DFT results

Q: What does r²SCAN give for S5Sc4Tb (space group P63/mmc, no. 194)?
A: The r2SCAN superconducting coherence length in the clean limit is 1298 nm, the λL (clean limit, r2SCAN) is 64 nm, the λ⟨ω²⟩ (r2SCAN) is 233 meV² and the logarithmic moment ω_log of the Eliashberg spectral function at the r2SCAN level is 20.7 meV.

Task: estimate the r²SCAN result for MnP-type AsRh.
Answer: r2SCAN superconducting coherence length in the clean limit 566 nm, λL (clean limit, r2SCAN) 75 nm, product λ⟨ω²⟩ of EPC constant and mean square phonon frequency 131 meV² and logarithmic moment ω_log of the Eliashberg spectral function at the r2SCAN level 15.3 meV

Q: What does r²SCAN give for H2TcZr2 (space group I4/mmm, no. 139)?
A: The r2SCAN superconducting coherence length in the clean limit is 1235 nm, the λL (clean limit, r2SCAN) is 53 nm, the λ⟨ω²⟩ (r2SCAN) is 1080 meV², the logarithmic moment ω_log of the Eliashberg spectral function at the r2SCAN level is 24.0 meV and the clean-limit depairing current density is 3 MA/cm².

Task: estimate the r²SCAN result for La3Pt4Zn4 (space group Immm, no. 71).
Answer: r2SCAN superconducting coherence length in the clean limit 975 nm, λL (clean limit, r2SCAN) 65 nm, λ⟨ω²⟩ (r2SCAN) 58 meV² and logarithmic moment ω_log of the Eliashberg spectral function at the r2SCAN level 8.7 meV